Calculated properties

| Crystal | Space group | Theory | Bulk modulus B [GPa] |
|---|---|---|---|
| ordered In0.5Al0.5As0.5Sb0.5 | #156 | DFT (r2SCAN) | 57 |
| BaRhCu2 | R-3m | PET-OMAD-S (machine-learned potential) | 68 |
| lithium indium bismuth sulfide LiIn2BiS2 | #119 | DFT (r2SCAN) | 37 |
| SbTeS | P-1 | DFT-PBEsol | 23 |